supported cluster of 2 bismuth atoms on bare β-Mo2N(001), lowest-energy 3D or upright configuration by GGA-PBEsol => shortest Bi-Bi bond length in the cluster 2.89 Å, shortest distance to a surface N atom 2.52 Å, net Bader charge of the cluster -0.21 e, net spin magnetisation of the cluster by Hirshfeld partitioning 1.6 μ_B, metal–support adhesion energy of the whole cluster, with the free cluster held in its adsorbed shape (positive if bound) 1.63 eV
Bi_4 on unpassivated Ge(100) p(2×2) (buckled-dimer reconstruction), energetically preferred flat adsorption geometry by r2SCAN+rVV10 => shortest Bi-Bi bond length in the cluster 3.05 Å, shortest distance to a surface Ge atom 2.75 Å, net Bader charge of the cluster 0.25 e, net spin magnetisation of the cluster by Hirshfeld partitioning 0.0 μ_B, metal–support adhesion energy of the whole cluster, with the free cluster held in its adsorbed shape (positive if bound) 5.71 eV